First-principles data

## gaseous CaBr, name: calcium monobromide
ωB97M-V//ωB97X-D3(BJ) results
Ca 4s character of the added electron's orbital in the geometry-optimised anion: 86 %
fraction of the excess-electron orbital not spanned by the occupied free-atom shells at the anion equilibrium geometry: 10 %
root-mean-square orbital radius r_rms of the excess electron (relaxed anion): 2.8 angstrom

## gaseous CaBr2, name: calcium dibromide
ωB97M-V//ωB97X-D3(BJ) results
Ca 4s character of the added electron's orbital in the geometry-optimised anion: 68 %
Br 4p character of the added electron's orbital in the geometry-optimised anion: 5 %
fraction of the excess-electron orbital not spanned by the occupied free-atom shells at the anion equilibrium geometry: 24 %
root-mean-square orbital radius r_rms of the excess electron (relaxed anion): 2.7 angstrom